According to DFT-r2SCAN, dilute-limit Pt incorporation in orthorhombic Co$_6$Ge$_2$Si (Amm2) has a solution enthalpy ΔH$_{sol}$ of platinum of -0.29 eV, an enthalpy of dissolution per Pt atom at saturation of 0.54 eV and a volume change per Pt solute atom of 6.5 Å3.